HfSnO4 (Cmmm), -0.8% biaxial strain in the (100) plane by PBE (remark: without LO-TO splitting) -> highest phonon wavenumber at q = 0 (without LO–TO splitting) 754 cm-1
NbO8Sc2Ta (No. 1) by PBEsol -> calculated bandgap energy 3.1 eV